Calculated properties

| Compound | Space group | Theory | Result |
|---|---|---|---|
| ZrCuAl5 | #123 | r2SCAN | magnetization M 0.00 μB per atom |
| Zr3Si4Te2 | #139 | r2SCAN | D_calc 5.47 g/cc; energy relative to the most stable decomposition products 80 meV/atom; atomization energy per atom 5.21 eV atom⁻¹; total density of states (TDOS) at EF 0.32 per eV per atom |
| PbCdF4 | I41/amd | r2SCAN | D_calc 7.29 g/cc; energy relative to the most stable decomposition products 19 meV/atom; atomization energy per atom 3.74 eV atom⁻¹ |
| ThTeS | #198 | r²SCAN+rVV10 | magnetization M 0.00 μB per atom |